Computed values

Within r²SCAN, defect complex of an oxygen vacancy and an added chlorine atom near the a-HfO₂/a-InGa₃Zn₂O₈ heterointerface (0.7 Å into the amorphous InGa3Zn2O8 from interface 1) (remark: one site in one model; shallow levels aren't counted) is found to have a q for E_VBM ≤ EF ≤ E_CBM in a-InGa₃Zn₂O₈ of 1 e.
a fully strained (unrelaxed in-plane) epitaxial Co layer on Ag(111) (3 monolayers) was studied in r²SCAN+rVV10, where its vacuum level relative to the Fermi level equals 4.17 eV, its shortest bond from the contact layer to a substrate Ag atom equals 2.72 angstrom, its atoms-in-molecules (AIM) charge per atom of the first layer equals 0.11 e, its absolute value of the Hirshfeld-projected spin moment per atom, top layer equals 2.08 Bohr magnetons and its εd − EF (top layer) equals -1.84 eV.
A (110)-oriented surface of cubic nickel monoaluminide (NiAl) (Pm3̄m, No. 221) (unreconstructed) was studied in LDA on rescaled PBEsol geometries (remark: not checked against measurements), where its γ_surf equals 1.89 J m⁻².
A Zn atom (bonded to 4 O; 3.08 Å from the defect) at an O vacancy (charge 0; the missing O was bonded to 2 In and 1 Zn; nearest metals Zn at 1.7 Å, In at 1.9 Å, In at 2.4 Å, Zn at 2.9 Å and Zn at 3.1 Å) in amorphous InGaZnO₄ quenched at 270 K/ps was studied in r²SCAN (remark: such values missed their lab check; a learned potential made the glass), where its zinc-67 quadrupolar coupling C_Q equals 27.4 MHz and its quadrupolar asymmetry equals 0.87.
The reaction O-H* + GeH4 → O-GeH3* + H2 on amorphous Si₂N₂O functionalized with NH₂ at 1.7/nm², OH at 3.4/nm² and NH at 3.4/nm² (1.18 nm² cell) was studied in ωB97M-V//r²SCAN+rVV10 (remark: r2SCAN+rVV10 missed its lab check on barriers; its edge-sharing tetrahedra may be unusually reactive; one patch of a glass that a learned potential made; the slab has a lower form), where its activation energy from the adsorbed state equals 1.76 eV and its energy of the transition state with respect to the separated reactants equals 1.43 eV.
Within r²SCAN, polar orthorhombic (Pca21) HfO₂ with Mg on 3.12% of the cation sites and compensating vacancies on 1.56% of the O sites ((111) film at 0% biaxial strain, one quasi-random Hf31MgO63 cell) (remark: not checked against measurements) is found to have a cell parameter a of 5.241 angstrom, a b of 5.033 angstrom and a unit-cell parameter c of 5.068 angstrom.
the gas-phase dissociative electron attachment e⁻ + SiMe2(NH2)2 → SiMe2(NH2) + NH2⁻ was studied in CCSD(T)//ωB97X-D3(BJ) (remark: not checked against measurements), where its 0 K thermochemical limit for the reaction equals 3.97 eV.
bulk ZnO (P63mc) in which strontium occupies 6.25% of the zinc positions (impurity density 2.6×10²¹ cm⁻³) (periodic array of neutral dopants, at the undoped r2SCAN lattice, no spin-orbit coupling) was studied in r²SCAN (remark: the same calculation in HSE06 missed its lab check), where its calculated doping-induced change in the separation of the host-like conduction and valence band edges equals 0.110 eV.